At the r2SCAN+rVV10 level, Rb2NbOCl5 (I4mm) shows an electrons per atom (filled shells, Cl 3p) of 5.5 and a band centre from the valence band top (filled shells, Cl 3p) of -1.67 eV. At the r2SCAN+rVV10 level, C16H13N3O2 (P-1, No. 2) shows an electrons per atom (filled shells, C 2p) of 2.8, a band centre from the valence band top (filled shells, C 2p) of -5.01 eV, an electrons per atom (filled shells, H 1s) of 0.7, a band centre from the valence band top (filled shells, H 1s) of -5.64 eV, an electrons per atom (filled shells, O 2p) of 4.3 and a band centre from the valence band top (filled shells, O 2p) of -3.96 eV. At the r²SCAN level, ZnPdRhTi (I-4m2, No. 119) shows an electrons per atom (filled shells, Zn 3d) of 10 and a band centre from the Fermi level (filled shells, Zn 3d) of -7.41 eV. According to r²SCAN, AlRhSc2 (P4/mmm, No. 123) has an electrons per atom (filled shells, Sc 3d) of 1.8, a band centre from the Fermi level (filled shells, Sc 3d) of -2.23 eV, an electrons per atom (filled shells, Rh 4d) of 8.4, a band centre from the Fermi level (filled shells, Rh 4d) of -2.90 eV, an electrons per atom (filled shells, Al 3p) of 2.5 and a band centre from the Fermi level (filled shells, Al 3p) of -2.52 eV. According to r²SCAN, Ni9Mn2Sc (P4/mmm, No. 123) has an electrons per atom (filled shells, Sc 3d) of 2.1, a band centre from the Fermi level (filled shells, Sc 3d) of -2.64 eV, an electrons per atom (filled shells, Mn 3d) of 5.7, a band centre from the Fermi level (filled shells, Mn 3d) of -2.56 eV, an electrons per atom (filled shells, Ni 3d) of 8.8 and a band centre from the Fermi level (filled shells, Ni 3d) of -2.06 eV. At the r²SCAN level, V2NbSi (Cmcm, No. 63) shows an electrons per atom (filled shells, Nb 4d) of 4.4, a band centre from the Fermi level (filled shells, Nb 4d) of -2.03 eV, an electrons per atom (filled shells, V 3d) of 3.9, a band centre from the Fermi level (filled shells, V 3d) of -1.54 eV, an electrons per atom (filled shells, Si 3p) of 3.0 and a band centre from the Fermi level (filled shells, Si 3p) of -3.45 eV. At the r²SCAN level, PbBaO2 (P21/c, No. 14) shows an electrons per atom (filled shells, O 2p) of 5.1 and a band centre from the valence band top (filled shells, O 2p) of -2.09 eV. According to r²SCAN, Ir2NiSc3 (P-3m1, No. 164) has an electrons per atom (filled shells, Sc 3d) of 1.9, a band centre from the Fermi level (filled shells, Sc 3d) of -2.72 eV, an electrons per atom (filled shells, Ni 3d) of 8.9, a band centre from the Fermi level (filled shells, Ni 3d) of -2.03 eV, an electrons per atom (filled shells, Ir 5d) of 8.1 and a band centre from the Fermi level (filled shells, Ir 5d) of -3.07 eV. At the r²SCAN level, PdNi3Hf3As4 (Pm, No. 6) shows an electrons per atom (filled shells, Hf 5d) of 3.2, a band centre from the Fermi level (filled shells, Hf 5d) of -3.32 eV, an electrons per atom (filled shells, Ni 3d) of 8.9, a band centre from the Fermi level (filled shells, Ni 3d) of -2.19 eV, an electrons per atom (filled shells, Pd 4d) of 9.2 and a band centre from the Fermi level (filled shells, Pd 4d) of -3.96 eV. According to r²SCAN, MoInBiO6 (P-31c, No. 163) has an electrons per atom (filled shells, Bi 6s) of 1.8, a band centre from the valence band top (filled shells, Bi 6s) of -8.66 eV, an electrons per atom (filled shells, Bi 6p) of 1.1, a band centre from the valence band top (filled shells, Bi 6p) of -4.43 eV, an electrons per atom (filled shells, In 5s) of 0.5 and a band centre from the valence band top (filled shells, In 5s) of -5.67 eV. According to r²SCAN, V2AgNaO4F4 (P2/c, No. 13) has an electrons per atom (filled shells, Ag 4d) of 9.8, a band centre from the valence band top (filled shells, Ag 4d) of -1.30 eV, an electrons per atom (filled shells, V 3d) of 2.8, a band centre from the valence band top (filled shells, V 3d) of -4.27 eV, an electrons per atom (filled shells, O 2p) of 4.7 and a band centre from the valence band top (filled shells, O 2p) of -3.39 eV. At the r2SCAN+rVV10 level, BiLa4TeS2 (Imma, No. 74) shows an electrons per atom (filled shells, La 5d) of 2.1, an electrons per atom (filled shells, La 4f) of 0.2, a band centre from the Fermi level (filled shells, La 4f) of -2.15 eV, an electrons per atom (filled shells, Bi 6s) of 1.5, a band centre from the Fermi level (filled shells, Bi 6s) of -10.75 eV and an electrons per atom (filled shells, Bi 6p) of 3.6. At the r2SCAN+rVV10 level, ReCs2OCl5 (I4mm, No. 107) shows an electrons per atom (filled shells, Cs 5p) of 6.0, a band centre from the valence band top (filled shells, Cs 5p) of -7.77 eV, an electrons per atom (filled shells, Re 5d) of 4.7, a band centre from the valence band top (filled shells, Re 5d) of -4.31 eV, an electrons per atom (filled shells, O 2p) of 4.5 and a band centre from the valence band top (filled shells, O 2p) of -5.78 eV. According to r²SCAN, VCo9Al2 (P4/mmm) has an electrons per atom (filled shells, V 3d) of 3.9, a band centre from the Fermi level (filled shells, V 3d) of -2.87 eV, an electrons per atom (filled shells, Co 3d) of 7.8, a band centre from the Fermi level (filled shells, Co 3d) of -2.77 eV, an electrons per atom (filled shells, Al 3p) of 2.6 and a band centre from the Fermi level (filled shells, Al 3p) of -4.45 eV. At the r²SCAN level, Sc2Pd3Ga2 (C2/m) shows an electrons per atom (filled shells, Ga 4p) of 2.4 and a band centre from the Fermi level (filled shells, Ga 4p) of -3.16 eV. According to r2SCAN+U, SrNiF6 (R-3m) has an electrons per atom (filled shells, Ni 3d) of 7.7, a band centre from the valence band top (filled shells, Ni 3d) of -3.80 eV, an electrons per atom (filled shells, F 2p) of 5.6 and a band centre from the valence band top (filled shells, F 2p) of -1.95 eV. According to r2SCAN+rVV10, Sb2TeSe2 (Pnma, No. 62) has an electrons per atom (filled shells, Sb 5s) of 1.9, a band centre from the valence band top (filled shells, Sb 5s) of -9.01 eV, an electrons per atom (filled shells, Sb 5p) of 2.6, an electrons per atom (filled shells, Te 5s) of 1.9, a band centre from the valence band top (filled shells, Te 5s) of -10.94 eV and an electrons per atom (filled shells, Te 5p) of 4.2. According to r²SCAN, Zn3Co2Hf3 (P-62m, No. 189) has an electrons per atom (filled shells, Hf 5d) of 3.4, a band centre from the Fermi level (filled shells, Hf 5d) of -2.37 eV, an electrons per atom (filled shells, Co 3d) of 7.9, a band centre from the Fermi level (filled shells, Co 3d) of -2.10 eV, an electrons per atom (filled shells, Zn 3d) of 9.9 and a band centre from the Fermi level (filled shells, Zn 3d) of -7.32 eV. According to r²SCAN, monoclinic TaLaO4 has an electrons per atom (filled shells, O 2p) of 4.8 and a band centre from the valence band top (filled shells, O 2p) of -1.89 eV. At the r2SCAN+rVV10 level, Ca5Ge2As2 (Cmce, No. 64) shows an electrons per atom (filled shells, As 4p) of 4.9 and a band centre from the valence band top (filled shells, As 4p) of -1.63 eV. According to r²SCAN, InAu2Yb (Fm-3m, No. 225) has an electrons per atom (filled shells, Yb 5d) of 2.1, a band centre from the Fermi level (filled shells, Yb 5d) of -3.73 eV, an electrons per atom (filled shells, Yb 4f) of 13.7, a band centre from the Fermi level (filled shells, Yb 4f) of -0.30 eV, an electrons per atom (filled shells, Au 5d) of 9.6 and a band centre from the Fermi level (filled shells, Au 5d) of -4.77 eV. According to r2SCAN+U, Cs2PuF6 (P-3m1) has an electrons per atom (filled shells, F 2p) of 5.6 and a band centre from the valence band top (filled shells, F 2p) of -2.96 eV. At the r²SCAN level, LaNiIn4 (Pmma) shows an electrons per atom (filled shells, La 5d) of 2.2, a band centre from the Fermi level (filled shells, La 5d) of -2.32 eV, an electrons per atom (filled shells, La 4f) of 0.2, a band centre from the Fermi level (filled shells, La 4f) of -1.40 eV, an electrons per atom (filled shells, Ni 3d) of 8.9 and a band centre from the Fermi level (filled shells, Ni 3d) of -2.07 eV. At the r²SCAN level, AgSe2 (Pnnm, No. 58) shows an electrons per atom (filled shells, Ag 4d) of 9.7, a band centre from the Fermi level (filled shells, Ag 4d) of -4.24 eV, an electrons per atom (filled shells, Se 4p) of 4.4 and a band centre from the Fermi level (filled shells, Se 4p) of -3.49 eV.